DFT results

When the (110) surface of Sc4ZrRu5 (P4/mmm) (4.5 Å film) is calculated with HSE06 (remark: doubtful: it includes the strain energy of another functional's geometry), the surface energy is 2.2 J/m².

We ran HSE06 on the (100) face of BLaNPt (P4/nmm, No. 129) (thickness t = 5.7 Å) (remark: doubtful: it includes the strain energy of another functional's geometry) and found that its surface energy is 1.7 J/m².

When the (010) face of Au3BiIn2 (Cmcm, No. 63) (thickness t = 11.5 Å) is calculated with GAM (remark: doubtful: it includes the strain energy of another functional's geometry), the surface energy is 0.3 J/m².

We ran LDA on the (100) face of AlAsInSb (Pmmn, No. 59) (thickness t = 22.5 Å) (remark: doubtful: it includes the strain energy of another functional's geometry) and found that its surface energy is 0.5 J/m².

When the (010) surface of Ti5CrN6 (C2/m) (13.3 Å film) is calculated with PET-OMat-S (machine-learned potential) (remark: not the ground state), the surface energy is 2.5 J/m².

We ran vdW-DF-cx on the (100) face of GeLaNPd (P4/nmm, No. 129) (thickness t = 3.9 Å) (remark: doubtful: it includes the strain energy of another functional's geometry) and found that its surface energy is 1.2 J/m².

When the (001) surface of Ta2NiGe (P21/m) (13.1 Å film) is calculated with r2SCAN+rVV10, the surface energy is 2.8 J/m².

We ran r2SCAN on the (100) face of Ag2Au6Zn3 (C2/m, No. 12) (thickness t = 4.6 Å) and found that its surface energy is 1.0 J/m².